When a surface Co atom (bonded to 9 Co, and to C of the adsorbate; 0.1 Å above the adsorbate-free surface's top heavy atom; one of 3 alike) beside the adsorbed product of the step GaMe3 → GaMe2* + Me* on clean (0001) surface of cobalt (areal coverage of 1.19 per square nanometer) is calculated with r²SCAN ΔSCF on r²SCAN+rVV10 geometries (remark: its lab check passed, but had no case like this; its calibration, in a metal, may not carry over; the product may have lower forms; about the mean of a spin-split line), the Co 2p3/2 binding energy (referenced to the Fermi level, calibrated to one measured line) is 778.35 eV.